trigonal HfPtS3Te (P3m1, no. 156) by LDA → formation energy from the elements -1.02 eV/atom
tetragonal Cu2CdGeS4 (I-42m, no. 121) by PBEsol → formation energy from the elements -0.44 eV/atom
orthorhombic LaAgO3 (Ama2, no. 40) by LDA → formation energy from the elements -2.18 eV/atom
cubic Li2PtIn (F-43m, no. 216) by rSCAN → formation energy from the elements -0.62 eV/atom
triclinic MgCdZn4Se4STe (P1, no. 1) by r2SCAN → formation energy from the elements -0.89 eV/atom
monoclinic Mg2GaAl2 (P2/m, no. 10) by r2SCAN → formation energy from the elements -0.01 eV/atom
rhombohedral Lu6NbO12 (R-3, no. 148) by r2SCAN → formation energy from the elements -3.60 eV/atom
cubic WPdNi4 (F-43m, no. 216) by LDA → formation energy from the elements -0.12 eV/atom
orthorhombic AgCu2Bi (Pmmn, no. 59) by PET-OMat-S (machine-learned potential) → formation energy from the elements 0.16 eV/atom
monoclinic Sc4GaN5 (C2/m, no. 12) by PBEsol → formation energy from the elements -1.65 eV/atom
tetragonal Y3Ni2Au (P4/mmm, no. 123) by HSE06 → formation energy from the elements -0.53 eV/atom
tetragonal BaAu3In (I4mm, no. 107) by rev-vdW-DF2 → formation energy from the elements -0.52 eV/atom